Calculated properties

Compound, Space group, System, Method, Remark, Result
LuNi4P2, "P42/mnm, #136", "(001) slab, 3.5-Å-thick slab", DFT-PBEsol, -, surface energy 2.1 J/m²
HfSn2Se6, C2/m, "sheet, 2 layers", HSE06@PBE, -, VBM depth below vacuum 6.3 eV
FeSn2, I4/mcm, "(101) surface, 6.1 Å film", DFT-r2SCAN, not the ground state, "near-Fermi-level density of states (DOS, window half-width ≈ 0.2 eV) 0.575 states/eV per atom; spin polarization near the Fermi level -15.77 %; maximum site-projected spin moment 2.658 μ_B"
IrRhAl2, "P4/mmm, #123", "(110) slab, 6.3-Å-thick slab", DFT-PBEsol, -, surface energy 2.2 J/m²
Ni2SiO4, Fd-3m, "Ge substituting for Si, 1 in 4", DFT-PBEsol, -, unit-cell parameter a 8.067 Å; average bond length at the dopant site (4 nearest neighbors) 1.791 Å; atomic volume change ΔΩ/Ω0 1.712 %
Cd3HgSeTe3, "Cm, #8", -, DFT-PBE, -, atomic volume 35 A^3/atom
K3AuSi3Ge, "Pmn21, #31", -, DFT-r2SCAN, -, mixing energy relative to K3AuGe4 and K3AuSi4 in the Pmmn structure 3.458 meV atom⁻¹
Bi2Sb4Te6Se3, -, sheet, PET-OMAD-S (machine-learned potential), -, enthalpy of formation -0.2 eV per atom